With HSE06, we obtain for Nb6PtAu (space group Pm-3) (remark: doubtful: it includes the strain energy of another functional's geometry) an energy relative to the composition-weighted average of Nb3Pt and Nb3Au in their Pm-3n forms of -3.476 meV per atom.